DFT results

Compound	Space group	Theory	Elastic shear modulus [GPa]	Young's modulus (Y) [GPa]
GaNbPt	#216	r2SCAN	74	196